Simulation summary

formula	system	method	remark	A_iso(¹¹⁵In) [MHz]	smallest-magnitude eigenvalue of the In-115 hyperfine matrix [MHz]	middle eigenvalue of the In-115 hyperfine matrix (ordered by magnitude) [MHz]	largest-magnitude principal value of the ¹¹⁵In hyperfine tensor [MHz]
low-density a-InGaZnO₄ (ρ = 4.75 g/cm³)	In atom (neighbours O at 2.06, 2.11, 2.17, 2.19 and 2.25 Å; nearest metal Zn at 2.99 Å; 4.74 Å from the defect) at an O vacancy (charge +1; the missing O was bonded to 2 In and 1 Ga; nearest metals Ga at 1.8 Å, In at 2.3 Å, In at 2.6 Å, Zn at 2.7 Å and Ga at 3.1 Å)	HSE06 on r²SCAN geometries	not checked against measurements; a learned potential made the glass; this method's Ga and In couplings were 30 to 70% too small in two measured radicals; the isotropic part lacks core polarization; this form is never the stable one in HSE06	71.7	69.9	70.0	75.3
amorphous InGaZnO_x (In/Ga/Zn molar ratio 1/2/1)	In atom (neighbours O at 2.18, 2.19, 2.20, 2.21, 2.24 and 2.27 Å; nearest metal Ga at 2.98 Å; 5.17 Å from the defect) at an O vacancy (charge +1; the missing O was bonded to 1 In and 2 Ga; nearest metals Ga at 1.8 Å, Ga at 2.3 Å, In at 3.3 Å, In at 3.3 Å and Ga at 3.5 Å)	LAK on r²SCAN geometries	not checked against measurements; a learned potential made the glass; the isotropic part lacks core polarization; this form is never the stable one in HSE06	42.2	41.3	41.5	43.9
a-InGaO (In:Ga = 1:1)	In atom (neighbours O at 2.15, 2.16, 2.19, 2.22 and 2.25 Å; nearest metal Ga at 3.20 Å; 4.97 Å from the defect) at an O vacancy (charge +1; the missing O was bonded to 2 In and 1 Ga; nearest metals In at 1.9 Å, In at 2.0 Å, Ga at 2.3 Å, Ga at 3.6 Å and Ga at 3.6 Å)	r²SCAN	not checked against measurements; a learned potential made the glass; this method's Ga and In couplings were 30 to 70% too small in two measured radicals; the isotropic part lacks core polarization; this form is never the stable one in HSE06	96.0	94.8	95.0	98.2